{"formula": "Pt2Ga3", "sg": "No. 164", "case": "r²SCAN geometry", "xc": "HSE06", "product ρλ of resistivity and mean free path (constant mean free path, along a) [×10⁻¹⁶ Ω m²]": 13.8, "product ρλ of resistivity and mean free path (constant mean free path, along c) [×10⁻¹⁶ Ω m²]": 26.2, "product ρλ of resistivity and mean free path (constant mean free path, from the conductivity's mean over directions) [×10⁻¹⁶ Ω m²]": 16.4}